Relaxed structures from a DFT study of Al on Si's site near the interface of SiO2 on the polar faces of Al0.25Ga0.75N

They can include metastable forms and reference structures, such as a clean host or a free molecule. Learned potentials proposed many of the starting structures, and made any amorphous part.

A periodic cell (Al41Ga118H12N150O146Si65, charge -1), relaxed in HSE06:
532
Lattice="11.0371 11.4701 0 -11.9201 11.4701 0 0.8757 -0.6175 24.9292" pbc="T T T"
N -2.99 7.177 0.468
N -9.156 8.855 0.458
N -3.318 18.667 0.527
N 4.633 10.977 0.615
N -6.846 11.103 0.603
N -2.082 4.146 0.689
N 0.163 6.441 0.701
N -6.056 7.945 0.683
N 5.478 7.878 0.744
N -2.489 15.601 0.673
N 5.792 16.344 0.74
N 2.868 17.176 0.707
N -0.243 17.906 0.718
N 3.269 5.743 0.829
N 0.62 14.817 0.822
N -5.657 16.416 0.767
N -1.106 1.126 0.949
N 1.042 3.396 0.88
N -0.678 9.541 0.887
N -3.687 10.311 0.864
N 7.8 10.298 0.878
N 1.464 11.775 0.864
N -10.027 11.903 0.89
N -1.495 12.564 0.928
N 6.781 13.349 0.871
N -4.666 13.387 0.861
N -1.135 21.042 0.869
N 3.698 14.108 0.963
N -7.76 14.19 0.977
Ga -3.456 5.402 1.24
Ga -7.368 9.325 1.218
Ga -1.177 7.702 1.254
Ga -4.256 8.503 1.31
Ga 7.225 8.48 1.339
Ga 4.182 9.226 1.348
Al -10.402 10.079 1.297
Ga 6.337 11.521 1.348
Ga 3.33 12.236 1.336
Ga -8.163 12.349 1.334
Ga -0.734 16.145 1.324
Ga -3.841 16.882 1.258
Ga 1.51 18.501 1.269
Ga -1.566 19.186 1.279
Ga -0.33 4.698 1.352
Al 5.028 6.201 1.445
Al -1.965 10.824 1.447
Ga -5.107 11.569 1.359
Al 0.212 13.067 1.449
Ga -2.856 13.839 1.397
Ga 8.56 13.851 1.417
Ga 2.372 15.416 1.413
Al 4.587 17.641 1.363
Al 0.59 1.66 1.48
Ga 2.796 3.976 1.467
Ga 1.875 6.99 1.483
N 2.368 8.78 1.488
Al 1.071 10.021 1.488
Al 9.493 10.844 1.459
Ga 5.466 14.616 1.5
Ga -5.973 14.675 1.481
N -3.443 5.447 3.235
N -1.207 7.713 3.239
N -7.358 9.236 3.22
N -3.855 16.916 3.247
N -1.603 19.192 3.244
N 0.681 21.46 3.214
N 0.631 1.644 3.34
N -0.32 4.678 3.299
N 5.017 6.205 3.344
N -4.317 8.482 3.258
N 7.211 8.468 3.295
N -2.05 10.794 3.321
N 9.463 10.791 3.33
N -5.14 11.567 3.305
N 6.359 11.564 3.313
N -8.182 12.33 3.301
N 3.296 12.309 3.315
N 0.207 13.125 3.315
N -2.919 13.868 3.342
N -0.727 16.162 3.274
N 4.575 17.69 3.268
N 1.556 18.487 3.257
N 2.823 3.976 3.397
N 1.931 6.895 3.445
N 4.248 9.242 3.381
N 1.005 10.071 3.383
N 8.537 13.872 3.358
N -5.983 14.68 3.404
N 5.476 14.672 3.413
N 2.383 15.467 3.35
Al 2.403 8.762 3.631
Ga -2.091 4.204 3.928
Ga -2.967 7.216 3.899
Al -6.049 7.988 3.86
Al 5.477 7.975 3.937
Ga -0.732 9.502 3.929
Ga -3.821 10.276 3.916
Ga 7.671 10.269 3.925
Ga -6.895 11.026 3.92
Ga -9.958 11.806 3.886
Ga 1.515 11.824 3.946
Ga -1.571 12.585 3.924
Ga 9.887 12.593 3.937
Ga 3.69 14.112 3.944
Ga 0.605 14.908 3.938
Ga -2.502 15.673 3.918
Al -5.576 16.444 3.936
Al 5.883 16.442 3.912
Al 2.837 17.216 3.902
Ga -0.246 17.945 3.879
Ga -3.368 18.686 3.911
Al 1.96 20.232 3.883
Ga -1.116 20.976 3.877
Ga 1.035 3.44 3.961
Al 3.276 5.72 3.988
Ga 0.135 6.456 3.953
Ga 4.611 11.023 3.969
Ga -4.687 13.349 3.963
Ga 6.777 13.337 3.971
Ga -7.77 14.126 3.954
N -6.06 8.025 5.774
N 5.455 8.002 5.837
N 2.415 8.736 5.797
N -9.972 11.813 5.832
N -5.566 16.432 5.832
N 5.888 16.443 5.811
N 2.802 17.226 5.807
N 1.974 20.209 5.813
N -1.13 20.984 5.825
N 1 3.444 5.893
N -2.037 4.211 5.878
N 3.262 5.733 5.876
N 0.162 6.441 5.911
N -2.963 7.242 5.854
N -0.727 9.504 5.864
N -3.855 10.308 5.877
N 7.637 10.307 5.889
N -6.872 11.008 5.887
N 4.616 11.026 5.93
N 1.508 11.833 5.877
N -1.588 12.581 5.864
N 9.885 12.583 5.873
N -4.713 13.308 5.902
N 6.758 13.311 5.911
N -7.787 14.115 5.898
N 3.682 14.124 5.889
N 0.564 14.917 5.874
N -2.459 15.681 5.869
N -0.236 17.918 5.855
N -3.37 18.709 5.865
Al 1.939 6.997 6.39
Al 4.14 9.244 6.414
Al -7.326 9.254 6.445
Ga 1.08 10.01 6.412
Ga 9.44 10.781 6.45
Ga 2.348 15.428 6.449
Al 1.501 18.451 6.42
Ga 0.622 1.624 6.474
Ga 2.79 3.948 6.474
Al -0.297 4.688 6.474
Ga -3.398 5.461 6.516
Ga 5.037 6.234 6.527
Ga -1.188 7.738 6.485
Ga -4.302 8.507 6.494
Ga 7.199 8.502 6.514
Ga -2.048 10.785 6.46
Al -5.146 11.559 6.479
Al 6.337 11.558 6.496
Ga -8.21 12.312 6.479
Ga 3.272 12.316 6.497
Ga 0.181 13.099 6.484
Ga -2.923 13.867 6.451
Ga 8.544 13.867 6.459
Ga -6.006 14.654 6.494
Ga 5.462 14.658 6.483
Al -0.721 16.165 6.453
Ga -3.819 16.928 6.522
Ga 4.578 17.717 6.493
Ga -1.596 19.21 6.461
Ga 0.628 21.504 6.454
N 1.933 6.952 8.321
N -0.729 16.138 8.339
N 1.498 18.432 8.326
N 0.653 1.577 8.419
N 2.813 3.908 8.407
N -0.296 4.654 8.355
N -1.21 7.767 8.426
N -7.293 9.23 8.36
N 4.193 9.228 8.352
N -10.404 10.092 8.422
N 1.064 10.094 8.404
N -2.043 10.774 8.395
N 9.449 10.768 8.388
N -5.155 11.58 8.377
N 6.333 11.58 8.392
N -8.242 12.354 8.437
N 0.205 13.057 8.426
N -2.936 13.859 8.373
N 8.54 13.856 8.379
N 5.428 14.701 8.441
N 2.372 15.392 8.388
N -1.63 19.239 8.41
N -3.442 5.443 8.471
N -6.412 6.247 8.49
N 5.076 6.238 8.516
N -4.343 8.482 8.461
N 7.154 8.48 8.478
N 3.236 12.359 8.453
N -6.046 14.698 8.451
N -3.873 16.911 8.478
Ga 0.122 6.46 8.921
Ga 2.388 8.763 8.866
Al -7.795 14.146 8.942
Al 3.679 14.15 8.933
Ga -0.315 17.93 8.937
Ga 1.95 20.231 8.908
Ga 1.036 3.388 9.044
Ga -2.063 4.165 9.022
Ga 3.285 5.683 9.016
Ga -3.819 10.282 8.998
Ga 7.667 10.283 8.999
Ga -6.909 11.039 9.012
Ga 4.568 11.03 9.002
Al -9.963 11.84 9.033
Al 1.508 11.831 9.023
Ga -1.609 12.576 8.973
Ga 9.871 12.574 8.968
Ga -4.703 13.38 9.016
Ga 6.77 13.383 9.018
Ga 0.598 14.863 9.039
Ga -2.495 15.635 9.02
Ga 2.844 17.153 9.024
Ga -2.967 7.238 9.107
Al -6.051 8.007 9.146
Al 5.431 8.008 9.138
Ga -0.694 9.538 9.058
Al -5.59 16.421 9.146
Al 5.881 16.423 9.132
Ga -3.394 18.707 9.107
Ga -1.138 21.005 9.066
N 0.158 6.487 10.849
N 2.365 8.688 10.8
N -7.829 14.192 10.781
N 3.642 14.198 10.771
N 1.921 20.162 10.848
N -2.047 4.109 10.933
N -3.785 10.292 10.916
N 7.698 10.295 10.917
N -1.622 12.589 10.876
N 9.858 12.591 10.873
N -2.482 15.577 10.934
N -0.279 17.957 10.863
N 0.992 3.31 10.992
N 3.21 5.724 11.008
N -2.947 7.242 11.046
N -6.944 11.022 11.001
N 4.529 11.018 11.004
N 1.535 11.848 10.981
N -9.935 11.857 10.987
N -4.658 13.385 10.963
N 6.813 13.389 10.966
N 0.554 14.78 10.986
N 2.767 17.194 11.009
N -3.377 18.711 11.047
Al 1.882 6.957 11.115
N -6.134 8.079 11.139
N 5.35 8.08 11.133
N -0.653 9.577 11.062
N -5.602 16.405 11.113
N 5.869 16.407 11.095
N -1.095 21.048 11.068
Al 1.441 18.424 11.16
Ga -8.127 12.458 11.45
Ga 3.338 12.456 11.423
Ga -0.281 4.682 11.518
Ga -10.309 10.049 11.529
Ga 1.177 10.03 11.535
Ga -2.042 10.83 11.522
Ga 9.434 10.835 11.522
Ga -5.125 11.587 11.506
Ga 6.347 11.586 11.501
Al 0.105 13.007 11.548
Al -2.896 13.84 11.547
Al 8.578 13.842 11.545
Ga -0.718 16.144 11.526
Al 0.545 1.542 11.552
Ga 2.753 3.899 11.643
Al 3.936 9.322 11.619
Ga -6.09 14.554 11.574
Ga 5.379 14.557 11.57
Ga 2.311 15.362 11.647
Ga -3.322 5.409 11.659
Ga -1.141 7.737 11.721
Ga -4.258 8.543 11.679
Ga 7.221 8.542 11.669
Al -7.529 9.335 11.653
Ga -3.755 16.879 11.669
Ga -1.584 19.206 11.736
Ga 4.97 6.228 11.799
Ga 4.53 17.69 11.798
O -6.791 13.497 13.036
O 4.656 13.523 13.031
O -8.734 9.723 13.109
O 2.642 9.656 13.06
O 0.23 0.944 13.165
H 2.814 3.804 13.166
O -0.12 5.185 13.249
H -0.94 7.856 13.24
O -0.213 12.43 13.168
O -2.614 13.612 13.24
O 8.873 13.612 13.237
H 2.367 15.272 13.172
O -5.008 11.391 13.275
O 6.494 11.399 13.269
O -0.55 16.625 13.263
H -1.365 19.322 13.254
O -2.809 5.263 13.381
O -3.959 8.923 13.448
O 7.543 8.92 13.433
O -3.234 16.737 13.391
O 4.956 6.143 13.639
O 4.51 17.545 13.631
O -2.411 11.053 13.714
O 9.076 11.053 13.742
Si -1.629 12.558 13.943
Si 9.854 12.561 13.946
Si -3.99 10.418 14.02
Si 7.496 10.41 14.015
Si -1.417 5.277 14.182
Si -1.846 16.712 14.198
Si -6.702 13.768 14.641
Si 4.779 13.812 14.627
Si -8.465 9.283 14.693
Si 2.948 9.326 14.665
O 2.813 19.17 14.693
O 3.307 7.773 14.807
O 4.278 10.209 14.833
O -5.544 14.912 14.837
O 5.928 14.972 14.766
Si 4.154 6.402 15.009
O -7.093 10.043 14.997
Si 3.681 17.828 14.981
O -8.193 14.198 15.098
O -1.31 4.048 15.22
O 3.013 5.259 15.243
O -1.431 6.598 15.158
O 3.302 14.198 15.168
O -1.757 15.471 15.225
O -1.837 18.013 15.2
O 2.545 16.694 15.253
O -0.837 1.495 15.47
O -4.556 10.498 15.544
O 6.87 10.452 15.519
O 5.256 12.568 15.52
O -1.297 12.932 15.479
O -6.314 12.504 15.556
O 1.165 3.273 15.669
O 1.736 9.623 15.701
O 0.719 14.692 15.687
Si 2.705 3.766 15.787
O -9.633 9.574 15.776
Si 5.347 10.985 15.763
Si 2.245 15.216 15.84
O -3.757 5.627 15.897
Si -6.09 10.945 15.877
O -4.168 17.043 15.943
Si -0.4 2.988 15.989
Si -0.848 14.418 16.005
Si -4.795 15.535 16.135
Si 6.677 15.579 16.07
Si -2.57 6.707 16.281
Si -2.986 18.133 16.31
O 5.077 6.544 16.378
O -6.456 6.56 16.356
O -2.927 8.288 16.527
O 8.598 8.257 16.507
O -0.738 9.798 16.549
O -1.034 21.095 16.622
O 7.71 14.518 16.713
O -3.769 14.468 16.782
Si 0.783 9.439 17.017
Si 0.498 20.859 17.12
O 4.829 10.656 17.24
O -5.965 15.722 17.242
O 5.495 15.734 17.171
O 3.038 3.759 17.347
Si 9.436 9.388 17.324
Si -2.131 9.459 17.329
O -6.523 10.647 17.398
O 2.51 15.264 17.413
O -0.841 3.087 17.556
O 0.761 7.912 17.629
O 8.602 10.759 17.576
O -1.275 14.529 17.575
Si 5.587 5.748 17.731
O -2.038 6.207 17.726
O -3.034 10.766 17.669
Si 5.132 17.222 17.684
O -2.471 17.683 17.779
O 0.644 19.405 17.867
Si -2.397 2.993 18.049
O 1.285 10.511 18.149
Si -2.818 14.441 18.106
O -10.094 10.533 18.195
O -4.58 6.285 18.501
O 6.911 6.261 18.581
Si 3.052 4.638 18.679
O 1.716 5.557 18.723
O 4.34 5.627 18.75
O -1.648 8.979 18.803
Si 4.905 11.1 18.78
O 8.456 13.076 18.83
Si 2.672 16.072 18.78
O 3.945 17.077 18.758
O -2.111 20.38 18.828
Si -3.064 5.793 18.909
Si -6.579 11.154 18.929
Si 8.008 11.538 18.892
O -2.977 13.072 18.925
O -2.889 4.183 19.047
Si 1.214 7.078 18.97
O 6.431 11.472 19.049
Si -3.509 11.562 19.019
O 4.033 12.441 19.041
O 1.391 17.039 19
Si -3.474 17.256 18.975
O -7.52 12.474 19.059
O -3.303 15.645 19.089
Si 0.973 18.58 19.248
O -5.082 11.603 19.266
O 2.517 7.913 19.404
O 4.415 9.789 19.597
Si -10.319 11.1 19.708
Si 1.163 11.086 19.679
O 3.197 3.49 19.798
O 1.982 1.187 19.871
O -7.055 9.898 19.857
O 1.647 12.609 19.906
O 2.9 14.893 19.851
O 2.219 19.346 19.938
Si -8.487 13.377 20.018
O 0.062 6.926 20.129
Si 9.874 9.856 20.148
O -0.362 10.926 20.149
O 11.106 10.886 20.116
Si 3.117 13.306 20.074
Si -1.573 9.867 20.163
O 8.578 10.795 20.214
O -2.588 6.519 20.261
Si 3.184 9.05 20.316
O -2.895 10.769 20.293
O -2.944 17.935 20.342
O -0.299 18.475 20.26
Si -8.244 9.178 20.7
O 2.07 10.171 20.652
O -9.429 10.277 20.773
Si -1.29 7.141 21.008
Si -1.681 18.651 21.068
O -1.429 8.731 21.279
O -1.935 20.232 21.306
O 3.865 13.261 21.499
O -7.808 13.359 21.469
O 3.534 8.288 21.677
O 5.368 11.148 22.074
O -7.854 8.729 22.213
O -5.949 11.599 22.227
O -1.41 6.477 22.517
Si 4.819 12.55 22.588
Si -6.808 12.884 22.618
O -1.625 18.065 22.608
O 1.365 7.258 22.983
O 5.904 8.457 23.019
Si 2.769 8.04 23.061
O -5.406 8.727 23.211
O 4.924 15.712 23.197
O -0.024 4.258 23.275
O 1.223 11.835 23.349
O -1.397 13.336 23.348
O 5.979 13.41 23.329
O -5.979 14.09 23.304
O -3.15 15.189 23.327
O -0.478 15.814 23.295
O 2.322 16.192 23.338
O 1.166 18.798 23.258
O -1.302 1.901 23.399
O -2.713 4.105 23.392
O 2.768 4.648 23.406
O 5.488 5.364 23.419
O -4.11 6.295 23.373
O -4.173 17.524 23.385
O 1.519 0.867 23.526
Ga 5.965 10.156 23.472
Ga -5.447 10.488 23.547
O 4.223 18.124 23.542
O -2.805 8.336 23.555
O 8.644 8.312 23.588
O 10.294 10.336 23.645
O 7.678 10.817 23.607
O -3.675 10.933 23.61
Si 2.295 19.873 23.561
Ga 1.155 5.558 23.661
Si -2.542 6.753 23.651
O -9.438 9.886 23.699
O -1.119 10.252 23.666
O -7.825 12.192 23.747
Ga 6.558 15.165 23.712
Ga -4.881 15.595 23.72
Ga 0.758 17.063 23.686
Si -2.783 18.262 23.725
Si -1.29 3.448 23.805
Al 6.281 7.017 23.761
Si -5.339 7.293 23.835
O 2.61 9.514 23.755
O 3.753 12.036 23.768
Si -1.658 14.848 23.777
Si 3.773 16.573 23.834
Ga -0.222 0.575 23.905
O 3.74 7.05 23.942
Ga -0.489 11.925 23.883
Si 3.988 5.428 24.037
Si -2.609 9.841 24.032
Si 8.83 9.836 24.044
Si 2.452 11.118 24.038
Si -9.21 11.441 24.066
H 1.541 14.215 24.729
H 1.958 2.771 24.787
H 0.189 9.009 24.796
H 7.61 12.697 24.777
H -3.781 12.753 24.768
H -0.318 20.511 24.779
H 4.66 13.501 24.878
H -6.799 13.676 24.894
